DFT results

AsGaIn≡As• near Al2O3 on As-terminated In0.5Ga0.5As(001) (1.4 Å into the In0.5Ga0.5As from interface 2, the lower As-terminated (001) face of In0.5Ga0.5As against Al2O3, total charge 0, reaction: As-H + HCl → As-Cl + H2) was studied in RPBE (remark: one path at one site in one model; not checked against measurements), where its reaction energy referenced to isolated reactants, with the products fully separated equals 0.56 eV.